First-principles data

| Formula | Symmetry | System | Method | Energy relative to the unstrained cell [meV/atom] | Shear stress [GPa] |
|---|---|---|---|---|---|
| tetragonal cadmium indium selenide (CdIn$_2$Se$_4$) | P$\bar{4}$2m, no. 111 | applied [110]–[001] shear of +6.75% | DFT-LDA | 9.278 | 1.628 |